First-principles data

According to r²SCAN+rVV10, C22H18Ag4N4O8 (P-1) has a mean Bader basin volume (Ag) of 19.3 Å³, a mean Bader basin volume (C) of 8.5 Å³, a mean Bader basin volume (O) of 14.8 Å³, a mean Bader basin volume (N) of 12.2 Å³ and a mean Bader basin volume (H) of 5.8 Å³. According to r²SCAN+U, the rubidium iron oxide Rb3FeO3 (C2/m, No. 12) has a mean Bader basin volume (Rb) of 25.3 Å³, a mean Bader basin volume (Fe) of 10.4 Å³ and a mean Bader basin volume (O) of 18.3 Å³. According to r²SCAN+rVV10, PbIn2Br2Cl2 (C2/m, No. 12) has a mean Bader basin volume (Pb) of 24.2 Å³, a mean Bader basin volume (In) of 29.8 Å³, a mean Bader basin volume (Br) of 40.8 Å³ and a mean Bader basin volume (Cl) of 31.6 Å³. At the r²SCAN+rVV10 level, C20H31N8O11V3Zn2 (P1, No. 1) shows a mean Bader basin volume (Zn) of 10.9 Å³, a mean Bader basin volume (V) of 7.8 Å³, a mean Bader basin volume (C) of 9.0 Å³, a mean Bader basin volume (O) of 18.5 Å³, a mean Bader basin volume (N) of 11.7 Å³ and a mean Bader basin volume (H) of 5.8 Å³. At the r2SCAN level, ScZnAlGe2 (P3m1) shows a mean Bader basin volume (Sc) of 11.9 Å³, a mean Bader basin volume (Zn) of 15.6 Å³, a mean Bader basin volume (Al) of 8.5 Å³ and a mean Bader basin volume (Ge) of 29.2 Å³. At the r2SCAN level, the Hf-Zn compound HfZn (Pm-3m, No. 221) shows a mean Bader basin volume (Hf) of 16.7 Å³ and a mean Bader basin volume (Zn) of 18.6 Å³. According to r2SCAN, the La-Pb compound La5Pb4 (Pnma, No. 62) has a mean Bader basin volume (La) of 26.9 Å³ and a mean Bader basin volume (Pb) of 44.6 Å³. According to r2SCAN, MgZn2In (Amm2) has a mean Bader basin volume (Mg) of 7.3 Å³, a mean Bader basin volume (Zn) of 22.0 Å³ and a mean Bader basin volume (In) of 24.6 Å³. According to r2SCAN, the yttrium indium arsenide Y10In3As3 (P-62m, No. 189) has a mean Bader basin volume (Y) of 19.6 Å³, a mean Bader basin volume (In) of 40.0 Å³ and a mean Bader basin volume (As) of 35.4 Å³. According to r²SCAN+U, Ni2ScSnO6 (R3) has a mean Bader basin volume (Ni) of 8.3 Å³, a mean Bader basin volume (Sc) of 8.5 Å³, a mean Bader basin volume (Sn) of 10.1 Å³ and a mean Bader basin volume (O) of 12.0 Å³. According to r²SCAN+rVV10, C18H20CuN4O6 (P-1, No. 2) has a mean Bader basin volume (N) of 13.8 Å³, a mean Bader basin volume (H) of 5.5 Å³, a mean Bader basin volume (Cu) of 11.6 Å³, a mean Bader basin volume (C) of 9.3 Å³ and a mean Bader basin volume (O) of 15.8 Å³. According to r²SCAN+rVV10, the calcium rhodium boride CaRhB (P4/nmm, No. 129) has a mean Bader basin volume (Ca) of 22.7 Å³, a mean Bader basin volume (Rh) of 17.4 Å³ and a mean Bader basin volume (B) of 18.1 Å³. At the r2SCAN level, Na2Pr4O2Cl9 (P21/m, No. 11) shows a mean Bader basin volume (Na) of 9.9 Å³, a mean Bader basin volume (Pr) of 19.7 Å³, a mean Bader basin volume (O) of 13.0 Å³ and a mean Bader basin volume (Cl) of 31.6 Å³. At the r²SCAN+U+rVV10 level, the chromium niobium iodide CrNbI6 (Cm, No. 8) shows a mean Bader basin volume (Cr) of 12.1 Å³, a mean Bader basin volume (Nb) of 15.4 Å³ and a mean Bader basin volume (I) of 43.9 Å³. According to r²SCAN+rVV10, the francium rubidium bromide FrRb4Br5 (Immm, No. 71) has a mean Bader basin volume (Fr) of 44.4 Å³, a mean Bader basin volume (Rb) of 30.3 Å³ and a mean Bader basin volume (Br) of 49.0 Å³. At the r2SCAN level, the Ca-Pt-Sn compound Ca3Pt2Sn7 (Cmmm, No. 65) shows a mean Bader basin volume (Ca) of 15.3 Å³, a mean Bader basin volume (Pt) of 28.9 Å³ and a mean Bader basin volume (Sn) of 29.1 Å³.